Computed values

| Formula | System | Theory | Remark | Result |
|---|---|---|---|---|
| hydroxylated α-cristobalite SiO$_{2}$(101) (single silanols, 4.9 OH/nm²) | band of the Si-O stretch of OH bonded to Si (mixed with the motion of the slab's own bonds; the higher in wavenumber of 2 such; one mode per cell) at the reacting site after the step O-H* + Mo(NtBu)2(NMe2)2 → O-Mo(NtBu)2(NMe2)* + HNMe2, 1.6 nm² cell | rev-vdW-DF2 | not checked against measurements; the product may have lower forms | surface-normal component of the infrared intensity per cell 61 km/mol |
| β-Si$_{3}$N$_{4}$(0001) surface terminated with 6.0 NH$_{2}$ and 6.0 NH per nm² | band of the antisymmetric N-H stretch of weakly hydrogen-bonded NH2 bonded to Si (2 modes per cell) at the reacting site before the step N-H* + SiMe2(NMe2)2 → N-SiMe(NMe2)2* + CH4, 1.5 nm² cell | DFT (PBEsol) | not checked against measurements | surface-normal component of the infrared intensity per cell 15 km/mol |
| Ge(110) surface with all other sites capped by H | band of the scissor of AsH2 bonded to Ge (one mode per cell) at the reacting site after the step AsH3(g) → AsH2* + H* (at two bonded surface atoms (bare Ge and bare Ge)), 1.4 nm² cell | r2SCAN+rVV10 | not checked against measurements; this method's intensities are noisy on Si and Ge, and weak ones by twofold or more; the product may have lower forms | surface-normal component of the infrared intensity per cell 0.1 km/mol |
| GaN(0001), with OH on three in four of the top Ga atoms and H2O on the rest | band of the O-H stretch of hydrogen-bonded OH2 bonded to Ga (the 3rd highest in wavenumber of 5 such; one mode per cell), 1.0 nm² cell | r2SCAN+rVV10 | not checked against measurements; the slab has an unscreened polarization field | surface-normal component of the infrared intensity per cell 2.2 km/mol |
| hydroxylated monoclinic HfO2(-111), with 2.3 terminal OH and 2.3 bridging OH per nm² | band of the rock of CH3 bonded to Si (the highest in wavenumber of 3 such; 3 modes per cell) at the reacting site after the step O-H* + SiMe3(NMe2) → O-SiMe3* + HNMe2, 1.3 nm² cell | DFT (PBEsol) | not checked against measurements; the product may have lower forms | surface-normal component of the infrared intensity per cell 0.5 km/mol |
| clean Si(111)-2×2 with adatoms | band of the Si-B stretch of BH3 bonded to Si (mixed with the motion of the slab's own bonds; one mode per cell) at the reacting site after the step B2H6(g) → BH3* + BH3(g) (at an adatom and the nearest rest atom (bare Si and bare Si)), 1.5 nm² cell | DFT (PBEsol) | not checked against measurements; the product may have lower forms; rough, from few k-points | per-cell infrared absorption intensity summed over x and y in the surface plane 3.8 km/mol |
| hydroxyl-covered (0001) face of alpha-Al$_{2}$O$_{3}$ with 15.3 bridged OH groups/nm² | band of the bend of OH bonded to two Al and Hf (the 3rd highest in wavenumber of 3 such; one mode per cell) at the reacting site after the step O-H* + O-HfCl3* → (O)2HfCl2* + HCl (earlier: HfCl4 binds at O-H and loses Cl as HCl), 1.4 nm² cell | DFT (PBEsol) | not checked against measurements; the product may have lower forms | surface-normal component of the infrared intensity per cell 1.5 km/mol |
| hydroxylated MgO(111), with 13.1 bridging OH per nm² | band of the symmetric Hf-Cl stretch of Cl bonded to Hf (mixed with the motion of the slab's own bonds; one mode per cell) at the reacting site after the step O-H* + HfCl4 → O-HfCl3* + HCl, 0.9 nm² cell | rev-vdW-DF2 | not checked against measurements; the product may have lower forms; less sure, as it couples to atoms that were held | surface-normal component of the infrared intensity per cell 36 km/mol |
| bare Cu(111) surface | band of the antisymmetric C-H stretch of CH2 bonded to C and S (mixed with the antisymmetric C-H stretch of CH3 bonded to C; one mode per cell) at the reacting site after the step EtSH → SEt* + H* (EtSH dissociates at a bond to H), 0.9 nm² cell | DFT (PBEsol) | not checked against measurements; the product may have lower forms | surface-normal component of the infrared intensity per cell 9.2 km/mol |
| AlN(10$\bar{1}$0) with 1 ML NH$_{2}$ atop surface Al and 1 ML H atop surface N (one per site) | band of the C-H stretch of CH3 bonded to N (the 3rd highest in wavenumber of 3 such; 2 modes per cell) at the reacting site after the step N-H* + Hf(NEtMe)4 → N-Hf(NEtMe)3* + HNEtMe, 0.9 nm² cell | rev-vdW-DF2 | not checked against measurements; the product may have lower forms | surface-normal component of the infrared intensity per cell 2.3 km/mol |
| clean Si0.5Ge0.5(001)-2×1 | band of the antisymmetric deformation of GeH3 bonded to Si (2 modes per cell) at the reacting site after the step GeH4(g) → GeH3* + H* (at the two atoms of one dimer (bare Si and bare Si)), 2.5 nm² cell | DFT (PBEsol) | not checked against measurements; the product may have lower forms | surface-normal component of the infrared intensity per cell 0.9 km/mol |
| bare Ru(0001) surface | band of the in-plane vibration of H bonded to three Ru (the higher in wavenumber of 2 such; one mode per cell) at the reacting site before the step NMe2* + H* → HNMe2 (earlier: HNMe2 dissociates at a bond to H), 1.0 nm² cell | rev-vdW-DF2 | not checked against measurements | surface-normal component of the infrared intensity per cell 0.1 km/mol |
| amorphous Si$_{2}$N$_{2}$O slab bearing 1.7 NH$_{2}$, 3.4 OH and 3.4 NH per square nanometer of surface | band of the N-H stretch of hydrogen-bonded NH bonded to two Si (the lower in wavenumber of 2 such; one mode per cell), 1.2 nm² cell | rev-vdW-DF2 | not checked against measurements; one small patch, and a learned potential made the glass | surface-normal component of the infrared intensity per cell 12 km/mol |